Simulation summary

crystal	symmetry	case	method	remark	result	measured
SnHfPb2O6	P4/mmm	-	r2SCAN	doubtful	directionally averaged hole effective mass (harmonic mean) 1.637 m_e	-
K5RbCl6	C2/m	-	LDA	-	directionally averaged hole effective mass (harmonic mean) 1.504 m_e	-
KGe2Br5	I4/mcm	-	PBEsol	-	directionally averaged hole effective mass (harmonic mean) 1.350 m_e; Voigt–Reuss–Hill shear modulus 8.31 GPa; VRH-averaged elastic modulus E 20.67 GPa; elastic constant C11 23.02 GPa; elastic constant C12 13.21 GPa	-
SiGe3C4	P-43m	under uniaxial strain of -1% in the [001] direction	GFN1-xTB (tight binding)	-	directionally averaged hole effective mass (harmonic mean) 0.845 m_e; E(ε) − E(0) 0.815 meV per atom; longitudinal stress in uniaxial tension (+) or compression (−) -2.160 GPa	-
Sn4ZnCuO10	Amm2	-	r2SCAN	-	directionally averaged hole effective mass (harmonic mean) 3.725 m_e; largest single-site spin moment (m_max) 0.680 μ_B	-
TiO2	P6_222	under biaxial strain of +2% in the (10-10) plane	optB88-vdW	doubtful	directionally averaged hole effective mass (harmonic mean) 1.703 m_e	unstrained TiO2 (anatase, I41/amd): hole mass = 0.8 m_e
Ga4TeSe3	P3m1	under uniaxial strain of -0.75% in the [1-100] direction	PBE+D4	-	directionally averaged hole effective mass (harmonic mean) 0.152 m_e	-
BiLiTeO6	Imma	under biaxial strain of +0.5% in the (001) plane	r2SCAN	-	directionally averaged hole effective mass (harmonic mean) 3.069 m_e; E(ε) − E(0) 0.464 meV per atom; direction-averaged in-plane stress σip (positive for tension) 0.953 GPa	-
AlGaNP	Cm	under biaxial strain of -1% in the (010) plane	PBEsol	doubtful	directionally averaged hole effective mass (harmonic mean) 0.247 m_e	-
ZrSnO4	C2	on the lattice of GeSnO4	mBJ	doubtful	directionally averaged hole effective mass (harmonic mean) 4.103 m_e	-
Ti3Sr2BaO9	P-3m1	under biaxial strain of -0.5% in the (0001) plane	r2SCAN	doubtful	directionally averaged hole effective mass (harmonic mean) 1.160 m_e	-
ZrHf4Pb5O15	Cmm2	-	PBE	-	directionally averaged hole effective mass (harmonic mean) 0.621 m_e	-
Ga3InSe4	P3m1	-	revTPSS	-	directionally averaged hole effective mass (harmonic mean) 0.195 m_e	-
Ti3ZrO8	C222	under uniaxial strain of +3% in the [001] direction	PBEsol	doubtful	directionally averaged hole effective mass (harmonic mean) 2.322 m_e	-
alpha-FeBiO3	-	under biaxial strain of +1% in the (0001) plane	PBE	doubtful: the k-points may have missed a band edge, or a crossing of bands	directionally averaged hole effective mass (harmonic mean) 3.637 m_e	-
W4Se5Te3	P3m1	under uniaxial strain of -1.5% in the [1-100] direction	RPBE	-	directionally averaged hole effective mass (harmonic mean) 1.033 m_e	-
HgLiPO4	Pnma	-	PBEsol	-	directionally averaged hole effective mass (harmonic mean) 1.756 m_e	-
W2SSe3	C2/m	+1.5% [010]/[100] shear strain	r²SCAN+D3(BJ)	-	directionally averaged hole effective mass (harmonic mean) 0.797 m_e; E(ε) − E(0) 0.263 meV per atom; stress in shear 0.288 GPa	-
Ga2In6Se5S3	P3m1	under uniaxial strain of -3% in the [1-100] direction	PBE+D3(BJ)	-	directionally averaged hole effective mass (harmonic mean) 0.227 m_e; E(ε) − E(0) 4.947 meV per atom; longitudinal stress in uniaxial tension (+) or compression (−) -1.934 GPa	-
AlYBN3	P3m1	-	PBEsol	-	directionally averaged hole effective mass (harmonic mean) 0.886 m_e	-
SnSi6C7	R3m	-1% biaxial strain in the (11-20) plane	GFN1-xTB (tight binding)	-	directionally averaged hole effective mass (harmonic mean) 1.948 m_e	-
Sr3ZrTiO7	I4mm	-	PBEsol	-	directionally averaged hole effective mass (harmonic mean) 1.401 m_e	-
polar orthorhombic HfO2	Pca2_1	under biaxial strain of -1% in the (001) plane	PBE	-	directionally averaged hole effective mass (harmonic mean) 1.957 m_e; direction-averaged in-plane stress σip (positive for tension) -4.641 GPa	-
BaPbZr2O6	Amm2	at 9 GPa	r2SCAN	doubtful	directionally averaged hole effective mass (harmonic mean) 1.614 m_e	-
H2ZnSO5	P-1	under biaxial strain of -2.4% in the (100) plane	r2SCAN	-	directionally averaged hole effective mass (harmonic mean) 1.871 m_e; E(ε) − E(0) 6.014 meV per atom; direction-averaged in-plane stress σip (positive for tension) -3.726 GPa	-
Ge4SSeTe2	-	free-standing 2D crystal, ε_biax = +2% in plane	rev-vdW-DF2	-	directionally averaged hole effective mass (harmonic mean) 0.277 m_e; E(ε) − E(0) 5.689 meV per atom; mean in-plane stress (σxx + σyy)/2 (negative in compression) 2.072 N/m	-
LuScO3	R32	-	PBEsol	doubtful	directionally averaged hole effective mass (harmonic mean) 1.714 m_e	-
SnHfGe2O8	Cm	at the lattice parameters of HfTiGe2O8	r2SCAN	doubtful	directionally averaged hole effective mass (harmonic mean) 5.389 m_e	-
Ga2BP3	Cc	-	SCAN	-	directionally averaged hole effective mass (harmonic mean) 0.274 m_e	-
B5P3N2	R3m	-	PBEsol	-	directionally averaged hole effective mass (harmonic mean) 0.317 m_e	-
RbLiF2	C2/c	+2.4% uniaxial strain along [100], other dimensions held	PBEsol	doubtful	directionally averaged hole effective mass (harmonic mean) 5.528 m_e	-
palmierite-type V2Sr3O8	-	under uniaxial strain of +1.2% in the [0001] direction	vdW-DF	-	directionally averaged hole effective mass (harmonic mean) 2.215 m_e; E(ε) − E(0) 0.894 meV per atom; longitudinal stress in uniaxial tension (+) or compression (−) 1.563 GPa	-